{"compound": "orthorhombic HfPd₆Cu₅", "space_group": "Cmmm, no. 65", "method": "r2SCAN meta-GGA", "mean interband ε2 from 800 to 2500 nm": 31}
{"compound": "rhombohedral Cs₂CuAl₃F₁₂", "space_group": "R3̄m, no. 166", "method": "r2SCAN shifted to the HSE06 gap", "onset of direct absorption at 1 per μm [eV]": 5.82, "calculated onset above band gap [eV]": 2.02, "onset of direct absorption at 10 per μm [eV]": 10.18, "direct absorption at 589 nm [per μm]": 0.00, "efficiency of an ideal solar cell 0.5 μm thick by direct absorption [%]": 0.0}
{"compound": "HfNb2Fe", "space_group": "Cmcm", "method": "r2SCAN meta-GGA", "states at the Fermi level [per eV per atom]": 0.91}
{"compound": "orthorhombic Rb₂LiGaSb₂", "space_group": "Ibam, no. 72", "method": "HSE06 hybrid DFT", "calculated band gap [eV]": 1.1}
{"compound": "MnV5O12", "space_group": "C2", "method": "r2SCAN+U", "elastic constant (C11) [GPa]": 112, "elastic constant (C12) [GPa]": 50.6, "elastic constant (C13) [GPa]": 43.3, "elastic constant (C22) [GPa]": 92.7, "elastic constant (C23) [GPa]": 37.9, "elastic constant (C33) [GPa]": 114}
{"compound": "monoclinic K₃Tl₃CrBr₈", "space_group": "C2/m, no. 12", "method": "r2SCAN+U+rVV10", "electrons per atom (filled shells, K 3p)": 6.0, "band centre from the valence band top (filled shells, K 3p) [eV]": -13.36, "electrons per atom (filled shells, Tl 6s)": 1.9, "band centre from the valence band top (filled shells, Tl 6s) [eV]": -4.44, "electrons per atom (filled shells, Tl 6p)": 0.8, "electrons per atom (filled shells, Cr 3d)": 4.6}
{"compound": "orthorhombic Rh₂PdZn₃", "space_group": "Cmmm, no. 65", "method": "r2SCAN meta-GGA", "volume [Å³ per atom]": 13}
{"compound": "orthorhombic Ca₂Fe₂O₅", "space_group": "Pbam, no. 55", "method": "r2SCAN+U shifted to the HSE06 gap", "refractive index at long wavelengths": 2.10, "electronic permittivity": 4.40, "refractive index at 589 nm": 2.18, "birefringence at long wavelengths": 0.086, "birefringence at 589 nm": 0.105, "Abbe number": 17}